amorphous SiO2 with 4.1 OH per nm², etch step (*O)SiF3 + HF(g) + iPrOH(g) → *OH + CH3(CH(CH3)(OH))(g) + SiF4(g) (HF breaking the last Si-O back bond, with iPrOH as the proton's relay; once the site has reacted with 2 HF), at the Si that starts bonded to F at 1.56, F at 1.57, F at 1.57 and O at 1.60 Å, whose 1.60 Å bond breaks, 1.45 nm² cell
functional: HSE06-D3(BJ)//r2SCAN+rVV10 with a ωB97M-V cluster correction
remark: r2SCAN+rVV10 missed its lab check on barriers; one patch of a glass that a learned potential made; one site of one small amorphous model; the products lie above the transition state; the saddle covers only part of the step; the surface is metastable, as it has a lower form
E(TS) − E(adsorbed reactants): 0.32 eV
transition-state energy relative to the separated reactants: -0.95 eV
ΔE_overall (maximum of later-state minus earlier-state energy, incl. desorption): 1.11 eV